Computed values

compound  space group  system  functional  remark  result  experiment
NaLi2AcP2  P-3m1  -  SCAN  -  formation energy -1.06 eV per atom  -
BeCdGe2P4  I-4, tetragonal  -  PBEsol  -  computed smallest direct gap 1.149 eV  -
Ca2O6RhZn  C2/m, monoclinic  -  HSE06  -  computed band gap 0.83 eV  -
Al8Cu4Np  I4/mmm, tetragonal  -  PBEsol  doubtful  magnetic moment 0.34 μB per atom  -
NaAlSe2  P-3m1  -  PBEsol+D3(BJ)  -  hole mass (harmonic mean over directions) 0.532 m_e; shear modulus (Hill average) 35.75 GPa; Young's modulus (Hill average) 88.03 GPa; elastic constant C11 122.3 GPa; elastic constant C12 37.15 GPa  -
C5Ge7Sn4  Pm, monoclinic  -  PET-OMat-S (machine-learned potential)  -  formation energy 0.52 eV per atom  -
N4Ru3Zr  Cmmm, orthorhombic  -  TPSS  -  density of states within about 0.2 eV of the Fermi level 0.911 states/eV per atom  -
TiVSn2S8  P-3m1  -  r2SCAN+D3(BJ)  doubtful: it includes the strain energy of another functional's geometry  formation energy -0.91 eV per atom  -
V2MoAl  P42/mmc  -1% uniaxial strain along [110]  r2SCAN  -  density of states within about 0.2 eV of the Fermi level 1.331 states/eV per atom  -
OSSb  I4/mmm, tetragonal  -  PBEsol  -  volume 17.1 Å³ per atom  -
Ir5Pd  P4/mmm, tetragonal  lattice fixed to that of Pt5Pd  LDA  -  density of states within about 0.2 eV of the Fermi level 1.131 states/eV per atom  -
Ga8GeO4Si3  C2, monoclinic  (100) biaxial strain, ε = -3%  r2SCAN  -  computed band gap 0.00 eV  -
AsNpS  P4/nmm, tetragonal  +1.5% (001) biaxial strain, out-of-plane dimension fixed  PBEsol  -  mean distance to the nearest neighbour 2.733 Å; shortest distance from S to its first shell of neighbours 2.736 Å; longest distance from S to its first shell of neighbours 2.775 Å  -
ReS4Ti  P-3m1, trigonal  pressure: 1 GPa  rev-vdW-DF2  -  lattice constant a 3.280 Å; lattice constant c 23.24 Å; density 5.557 g/cm³; mean distance to the nearest neighbour 2.408 Å; shortest distance from Ti to its first shell of neighbours 2.409 Å; longest distance from Ti to its first shell of neighbours 2.437 Å  -
CoNi4Al5  P3m1  -3.6% biaxial strain in the (0001) plane  LDA  -  volume 11.5 Å³ per atom  -
Co2Ni3Pt5  C2/m, monoclinic  -  PET-OMat-S (machine-learned potential)  -  formation energy -0.10 eV per atom  -
Ge4PoSTe2  Fmm2, orthorhombic  -  HSE06  -  lattice constant a 8.183 Å; lattice constant b 11.82 Å; lattice constant c 8.895 Å; density 6.073 g/cm³; mean distance to the nearest neighbour 2.658 Å; shortest distance from Po to its first shell of neighbours 2.956 Å  -
Mo8W  I4/mmm, tetragonal  -  HSE06  doubtful: it includes the strain energy of another functional's geometry  formation energy 0.00 eV per atom  -
CuPdSc3  P2/m, monoclinic  -  optB88-vdW  doubtful: it includes the strain energy of another functional's geometry  formation energy -0.41 eV per atom  -
Cu7Pb  Fm-3m, cubic  -  GFN1-xTB (tight binding)  -  volume 15.5 Å³ per atom  -
NiRu3  I4/mmm, tetragonal  pressure: 2 GPa  LDA  -  computed band gap 0.00 eV  -
SnGeSi4N8  Pm  -  optB88-vdW  doubtful: it includes the strain energy of another functional's geometry  formation energy -0.68 eV per atom  -
HfPd2In  P4/mmm  +1.6% biaxial strain in the (001) plane, other dimensions held  MS-B86bl  -  computed band gap 0.00 eV  unstrained HfPd2In (Heusler, Fm-3m): band gap = 0 eV (a metal, no gap)
MnPd8  I4/mmm, tetragonal  collinear AFM, moments changing sign from one (001) plane to the next  r2SCAN  -  magnetic moment 0.00 μB per atom  -